Calculations on Hf2CuSi4 [#63] (r²SCAN geometry, c < a < b setting) with r2SCAN + SOC yield a Sharvin conductance per unit area through the (111) plane of 0.336 ×10¹⁵ S/m².